Computed values

HSE06 on r2SCAN geometries predicts that an H atom (neighbours In at 1.75 Å (which has 4 O), In at 2.45 Å (4 O); nearest O at 2.81 and 2.93 Å) at an O vacancy holding two H (charge 0; as two H on metals; the missing O was bonded to 2 In and 1 Zn; nearest metals In at 2.0 Å, In at 2.4 Å, Zn at 3.2 Å, Ga at 3.3 Å and Ga at 3.6 Å) in amorphous InGaZnO$_4$ (remark: such values missed their lab check, which had only other elements; a learned potential made the glass) has a quadrupole coupling C_Q of ²H of 0.055 MHz and a field-gradient asymmetry η of 0.22.

transition-state theory on optB88-vdW//r2SCAN+rVV10 predicts that the reaction O-H* + PH3 → O-PH2* + H2 on methylated a-SiO$_2$ representing SiOCH, with surface densities of 2.8 nm⁻² for Si-CH$_3$ and 1.4 nm⁻² for OH (1.45 nm² cell, gas at 10 Pa) (remark: not checked against measurements; one patch of a glass that a learned potential made; the slab may have a lower form) has a log10 of the rate constant of desorption of the gaseous product in s⁻¹ (250 °C) of 12.3.